Task: estimate the r²SCAN result for hexagonal NiMg2.
Answer: ρ (I ∥ a) at 300 K 24 μΩ·cm and electrical resistivity along the c axis at 300 K 14 μΩ·cm

Task: estimate the r²SCAN result for Pt2MgCa2 (Immm).
Answer: ρ (I ∥ a) at 300 K 8.2 μΩ·cm, resistivity ρ_b at T = 300 K 8.4 μΩ·cm and electrical resistivity along the c axis at 300 K 13 μΩ·cm